## shorted MIM capacitor with a wurtzite AlN(0001) dielectric and Pt(111) electrodes, 8 cation planes thick, fcc Pt strained to fit the film, single domain, with 1/3 F added for each outermost cation at its top interface
r2SCAN+rVV10 results
remark: not checked against measurements; an electrode reconstructed; an interface reacted; such voltages were far off in lab checks, mostly with the wrong sign
built-in voltage V_bi (top minus bottom electron barrier, D = 0): -0.54 V

## short-circuited CoSi2/o-Hf0.5Zr0.5O2/CoSi2 heterostructure (polar Pca2_1 phase, Si-terminated electrodes, all layers (001)-oriented), 8 cation planes thick, ordered alloy, fluorite-type CoSi2 strained to fit the film, abrupt single-domain model, polarization counted from cubic fluorite, with 1/2 O removed for each outermost cation at its top interface
r2SCAN+rVV10 results
remark: not checked against measurements; the electrode is strained by up to 5.1%; such voltages were far off in lab checks, mostly with the wrong sign
built-in voltage V_bi (top minus bottom electron barrier, D = 0): -0.01 V

## shorted capacitor of polar (Pca21) ZrO2 (001) on Ti-ended TiN(111) and under Mo(110), 8 cation planes thick, rock-salt TiN and bcc Mo strained to fit the film, abrupt single-domain model, polarization counted from cubic fluorite
LDA on r2SCAN+rVV10 geometries results
remark: not checked against measurements; a band edge is near the Fermi level in r2SCAN+rVV10, so carriers may spill into the film; electrons in the film probably pin an interface's barrier; such voltages were far off in lab checks, mostly with the wrong sign
built-in voltage V_bi (top minus bottom electron barrier, D = 0): 0.75 V

## short-circuited capacitor of tetragonal P4mm PbTiO3(001) with Ni-terminated NiAl(001) electrodes, film 16 cation planes thick, bottom/top terminal layers TiO2/PbO, CsCl-type NiAl electrodes adopting the film's in-plane lattice parameter, abrupt, single-domain
r2SCAN+rVV10 results
remark: not checked against measurements; carriers spilled into the film in r2SCAN+rVV10, so barriers and fields reflect a pinned band edge, not the interface; such voltages were far off in lab checks, mostly with the wrong sign
built-in voltage V_bi (top minus bottom electron barrier, D = 0): 0.57 V

## a shorted capacitor of tetragonal (P4mm) BaTiO3 (001) between VN(001) electrodes, 16 cation planes thick, ending in TiO2 below and BaO above, rock-salt VN strained to fit the film, abrupt single-domain model
r2SCAN+rVV10 results
remark: not checked against measurements; carriers spilled into the film in r2SCAN+rVV10, so barriers and fields reflect a pinned band edge, not the interface; such voltages were far off in lab checks, mostly with the wrong sign
built-in voltage V_bi (top minus bottom electron barrier, D = 0): -0.11 V

## a shorted capacitor of tetragonal (P4mm) PbTiO3 (001) between Rh(001) electrodes, 16 cation planes thick, ending in TiO2 below and PbO above, fcc Rh strained to fit the film, abrupt single-domain model
PBEsol on r2SCAN+rVV10 geometries results
remark: not checked against measurements; carriers spilled into the film in r2SCAN+rVV10, so barriers and fields reflect a pinned band edge, not the interface; such voltages were far off in lab checks, mostly with the wrong sign
built-in voltage V_bi (top minus bottom electron barrier, D = 0): 0.69 V

## a shorted capacitor of polar (Pca21) Hf0.5Zr0.5O2 (111) between Rh(111) electrodes, 6 cation planes thick, ordered alloy, fcc Rh strained to fit the film, abrupt single-domain model, polarization counted from cubic fluorite, with 1/2 O removed and 1/2 N added for each outermost cation at its top interface
r2SCAN+rVV10 results
remark: not checked against measurements; such voltages were far off in lab checks, mostly with the wrong sign
built-in voltage V_bi (top minus bottom electron barrier, D = 0): -0.29 V

## ferroelectric Pca2_1 HfO2(001) film sandwiched between W(110) electrodes under short-circuit conditions, 8 cation planes thick, bcc W strained to fit the film, abrupt single-domain model, polarization counted from cubic fluorite, with 1/2 O removed and 1/2 N added for each outermost cation at its top interface
RPBE on r2SCAN+rVV10 geometries results
remark: not checked against measurements; such voltages were far off in lab checks, mostly with the wrong sign
built-in voltage V_bi (top minus bottom electron barrier, D = 0): -0.40 V

## ferroelectric Pca2_1 ZrO2(001) film sandwiched between W(110) electrodes under short-circuit conditions, 8 cation planes thick, bcc W strained to fit the film, abrupt single-domain model, polarization counted from cubic fluorite, with 1/2 O added for each outermost cation at its top interface
r2SCAN+rVV10 results
remark: not checked against measurements; such voltages were far off in lab checks, mostly with the wrong sign
built-in voltage V_bi (top minus bottom electron barrier, D = 0): -0.33 V

## wurtzite-type AlN(0001) capacitor with Ti-terminated TiN(111) electrodes at zero bias, 8 cation planes thick, rock-salt TiN strained to fit the film, abrupt single-domain model, with 1/3 N removed for each outermost cation at its top interface
LDA on r2SCAN+rVV10 geometries results
remark: not checked against measurements; sensitive to spin; such voltages were far off in lab checks, mostly with the wrong sign
built-in voltage V_bi (top minus bottom electron barrier, D = 0): -0.78 V

## ferroelectric Pca2_1 Hf0.5Zr0.5O2(001) film sandwiched between W(110) electrodes under short-circuit conditions, 8-cation-layer ordered-alloy film, bcc-W electrodes strained to the film lattice, monodomain, sharp interfaces, P relative to cubic fluorite, top interface with 1/2 extra H per terminal cation
r2SCAN+rVV10 results
remark: not checked against measurements; such voltages were far off in lab checks, mostly with the wrong sign
built-in voltage V_bi (top minus bottom electron barrier, D = 0): 0.02 V

## polar Pca2_1 Hf0.5Zr0.5O2(001) slab between the Ti faces of two TiN(111) electrodes shorted together, 8 cation planes thick, ordered alloy, rock-salt TiN strained to fit the film, abrupt single-domain model, polarization counted from cubic fluorite, with Zr in place of all the outermost cations at its top interface
TASK on r2SCAN+rVV10 geometries results
remark: not checked against measurements; electrons in the film probably pin an interface's barrier; such voltages were far off in lab checks, mostly with the wrong sign
built-in voltage V_bi (top minus bottom electron barrier, D = 0): 0.00 V